First-principles data

We ran PET-OMAD-S (machine-learned potential) on ordered Hf0.5Zr0.5WGe (I4mm, no. 107) (at the lattice parameters of HfZrV2Ge2) and found that its wavenumber of the lowest-lying optical phonon at the Brillouin zone centre (negative if imaginary) is 95.72 cm-1. We ran r2SCAN meta-GGA on GaAl2P2As (P3m1) (+0.75% biaxial strain in the (0001) plane) and found that its strain perpendicular to the (0001) plane is -0.362 %. When K2ZrF6 (P-31m, no. 162) is calculated with r2SCAN meta-GGA (remark: without LO-TO splitting), the maximum zone-center phonon frequency (no LO-TO splitting) is 574 cm-1. When pilsenite (Bi4Te3) is calculated with PET-OMAD-S (machine-learned potential), the G_H is 15.60 GPa, the Young's modulus (Voigt–Reuss–Hill average) is 40.74 GPa, the c11 is 51.81 GPa, the c12 is 19.95 GPa, the c13 is 30.82 GPa and the c33 is 50.17 GPa. We ran HSE12s on CaZrBi2 (R-3m, no. 166) and found that its c13 is 39.42 GPa, its c33 is 81.13 GPa, its c44 is 41.89 GPa, its ν (Hill average) is 0.262, its longitudinal sound velocity v_l (polycrystalline) is 3.490 km/s and its shear sound speed (polycrystalline) is 1.983 km/s. We ran rev-vdW-DF2 on AgGaTe2 (I-42d) (+3% biaxial strain in the (110) plane) and found that its wavenumber of the lowest-lying optical phonon at the Brillouin zone centre (negative if imaginary) is -43.69 cm-1. We ran DFT (PBEsol) on Mg2SnGeAs2P2 (C2) and found that its average electron effective mass is 0.10 mₑ. When GdZn2Al2 (I4/mmm) is calculated with DFT (PBEsol), the wavenumber of the lowest-lying optical phonon at the Brillouin zone centre (negative if imaginary) is 88.85 cm-1. When Sr2BaPbS4 (P2/m) is calculated with DFT (PBEsol), the average electron effective mass is 0.46 mₑ. We ran r2SCAN meta-GGA on Sn3SeTe2 (C2/c, no. 15) (at the lattice parameters of Pb3SeTe2) and found that its nearest-neighbor distance averaged over all atoms is 3.060 Å and its average Sn-site bond length (6 nearest neighbors) is 3.214 Å. We ran GW (G0W0 from r²SCAN) on ordered K0.5Na0.5BaBr3 (R3, no. 146) (+1.5% (0001) biaxial strain) and found that its theoretical band gap E_g is 7.02 eV. When BaRhAs2 (R-3m) is calculated with DFT (PBEsol), the K_0 is 81 GPa. We ran r2SCAN meta-GGA on In3Ga2Al2As7 (I-4m2, no. 119) and found that its wavenumber of the lowest-lying optical phonon at the Brillouin zone centre (negative if imaginary) is 40.85 cm-1, its Tr(κ_L)/3 at 300 K is 15.56 W/(m·K), its κ_L perpendicular to c at 300 K is 18.79 W/(m·K) and its κ_l,avg (300 K, no isotope scattering) is 15.64 W/(m·K). When Sr2Sc3InO8 (Cm, no. 8) (+2.25% (100) biaxial strain) is calculated with DFT (PBEsol), the average volume per atom is 12.9 Å³ per atom. We ran DFT (PBEsol) on SrHfO3 (Cmcm) and found that its total (electronic + ionic) dielectric constant is 41.6. When SrHfO3 (Pnma) is measured, the static permittivity is 31 (ceramic, at 1 MHz). We ran r2SCAN meta-GGA on ilmenite-type ZnSnO3 (R-3) (-3% biaxial strain in the (0001) plane) and found that its strain energy per atom is 25.09 meV atom⁻¹ and its average in-plane stress (σ_xx + σ_yy)/2 (tensile > 0) is -11.99 GPa. When Ge2Si (I41/amd, no. 141) (ε_biax = +2% in the (110) plane, all other strains zero) is calculated with r2SCAN meta-GGA, the nearest-neighbor distance averaged over all atoms is 2.436 Å, the shortest Si nearest-neighbour distance is 2.436 Å and the longest center-to-vertex distance in the Si coordination polyhedron is 2.436 Å. When MgRuO4Cl (C2/m, no. 12) is calculated with SevenNet-l3i5 (machine-learned potential), the θ_D from the mean sound velocity is 200.5 K. When Pd2In3 (P-3m1, no. 164) (under uniaxial strain of +1.2% in the [0001] direction) is calculated with HSE06 hybrid DFT (remark: doubtful), the strain energy per atom is 1.490 meV atom⁻¹. We ran PET-MAD-S 1.6 (machine-learned potential) on RbYSTe (R3m, no. 160) and found that its average volume per atom is 32.0 Å³ per atom. When RaZrO3 (Pm-3m, no. 221) is calculated with r²SCAN+D3(BJ)-ATM, the average volume per atom is 15.2 Å³ per atom. When GaSe (C2/m, no. 12) is calculated with DFT-LDA, the formation energy is -0.53 eV atom⁻¹. In the lab, GaSe (phase not stated) shows a formation enthalpy of -35 kcal/mol, or -0.759 eV/atom (298 K, combustion calorimetry). When HfSnO4 (Cmmm, no. 65) (+0.5% (001) biaxial strain) is calculated with r2SCAN meta-GGA, the average volume per atom is 12.4 Å³ per atom. When ScPd2Ag (P4/mmm) is calculated with r2SCAN meta-GGA, the wavenumber of the lowest-lying optical phonon at the Brillouin zone centre (negative if imaginary) is 124.8 cm-1. We ran PBEsol+D3 on C3BrN (P21/m, no. 11) (at a pressure of 1 GPa) and found that its theoretical band gap E_g is 2.52 eV. We ran HSE06 hybrid DFT on Heusler MnCo2Si (ε_biax = +1% in the (001) plane, all other strains zero) and found that its average DOS within approximately ±0.2 eV of the Fermi level is 0.255 states/eV per atom, its electron spin polarization in an energy window around E_F is 36.77 %, its maximum local spin moment is 3.514 μB, its strain energy per atom is 3.149 meV atom⁻¹ and its average in-plane stress (σ_xx + σ_yy)/2 (tensile > 0) is 4.465 GPa. Measurements on unstrained MnCo2Si (Heusler, Fm-3m) find an ordered moment of 3.57 μB (for Mn). When Ga5NAs4 (R3m, no. 160) is calculated with r2SCAN meta-GGA, the theoretical band gap E_g is 0.00 eV. We ran rVV10 on SnZnSe2 (P63mc) and found that its G_H is 13.46 GPa, its Young's modulus (Voigt–Reuss–Hill average) is 35.85 GPa, its c11 is 63.07 GPa, its c12 is 31.45 GPa and its c13 is 19.18 GPa. When Ca2PdRh (Fm-3m, no. 225) (at the lattice parameters of Ca2PdAu) is calculated with revTPSS, the average DOS within approximately ±0.2 eV of the Fermi level is 0.400 states/eV per atom. We ran PET-OMAD-S (machine-learned potential) on WPtCu (P-6m2) and found that its G_H is 98.13 GPa, its Young's modulus (Voigt–Reuss–Hill average) is 261.6 GPa, its c11 is 429.2 GPa, its c12 is 230.4 GPa, its c13 is 110.8 GPa and its c33 is 587.1 GPa. When KTaAs2 (I-42d) is calculated with r2SCAN meta-GGA, the formation energy is -0.33 eV atom⁻¹. When MnP-type IrSi (Pnma) is calculated with r2SCAN meta-GGA, the K_0 is 231 GPa.